compound, case, method, ²⁷Al quadrupolar coupling constant [MHz], asymmetry parameter of the electric-field-gradient (EFG) tensor, Voronoi spin population of the atom [electrons], site-projected net spin of s character (PAW sphere) [electrons], PAW-sphere p spin population of the atom [electrons], d-orbital spin population in the atom's PAW sphere [electrons]
wurtzite aluminium nitride, "Ga_Al-Ti_Al associate, charge 0, spin 1/2, about C1 symmetry, nucleus: Al with 4 N at 1.88 to 1.90 Å, 3.03 Å from the atom with the most spin", DFT-HSE06, -1.51, 0.27, 0.005, 0.002, 0.001, 0.001